Cd3HgS2Se2 (R3m, rhombohedral) was studied in r²SCAN+rVV10+SOC (remark: doubtful: it includes the strain energy of another functional's geometry), where its enthalpy of formation equals -0.6 eV atom⁻¹.